DFT results

tetragonal Ti₂FeIr₂PdAl₂ (space group P4̄m2), -2% biaxial strain in the (001) plane by DFT-r2SCAN -> total magnetic moment per atom 0.09 μB/atom
Mn8CN (space group Fm-3m) by r2SCAN+SOC -> total magnetic moment per atom 2.82 μB/atom
triclinic Fe₄GaZn (space group P1̄) by DFT-PBEsol -> total magnetic moment per atom 1.46 μB/atom
hexagonal DyAg₃Ga₂ (space group P6/mmm) by PBEsol+SOC -> total magnetic moment per atom 0.77 μB/atom
rhombohedral MnFe₂Ni (space group R3̄m) by LDA (VWN) (remark: doubtful) -> total magnetic moment per atom 0.84 μB/atom
tetragonal Mn₄Co₃Ni (space group P4/mmm) by AM05 -> total magnetic moment per atom 2.10 μB/atom
cubic Mg₃NiO₄ (space group Pm3̄m), +3% uniaxial strain along [110], other dimensions held by DFT-r2SCAN -> total magnetic moment per atom 0.00 μB/atom
LaFe2Ge (space group R-3m) by DFT-PBEsol (remark: doubtful: it relaxed to a cell whose proportions differ from the given one's by over 8%) -> total magnetic moment per atom 0.63 μB/atom